r²SCAN gives the 121Sb Mössbauer spectrum of AgSb$_{2}$F$_{11}$ [No. 140] an isomer shift against InSb (Sb) of 9.55 mm/s, a quadrupole coupling (Sb) of -4.79 mm/s, a field gradient Vzz (Sb) of 10.9 ×10²¹ V/m² and a field gradient's asymmetry (Sb) of 0.03.
r²SCAN predicts that the 121Sb Mössbauer spectrum of Sc$_{3}$SbN$_{2}$ [No. 194] has an isomer shift against InSb (Sb) of -0.27 mm/s, a quadrupole coupling (Sb) of 12.33 mm/s, a field gradient Vzz (Sb) of -28.1 ×10²¹ V/m² and a field gradient's asymmetry (Sb) of 0.00.
r²SCAN+rVV10 predicts that the 121Sb Mössbauer spectrum of BaAg$_{2}$SnSb$_{2}$ [No. 164] has an isomer shift against InSb (Sb) of 0.07 mm/s, a quadrupole coupling (Sb) of 2.79 mm/s, a field gradient Vzz (Sb) of -6.37 ×10²¹ V/m² and a field gradient's asymmetry (Sb) of 0.00.
r²SCAN+rVV10 predicts that the 121Sb Mössbauer spectrum of SbNS$_{2}$Cl$_{6}$ [No. 71] has an isomer shift against InSb (Sb) of 4.70 mm/s, a quadrupole coupling (Sb) of 0.87 mm/s, a field gradient Vzz (Sb) of -1.98 ×10²¹ V/m² and a field gradient's asymmetry (Sb) of 0.31.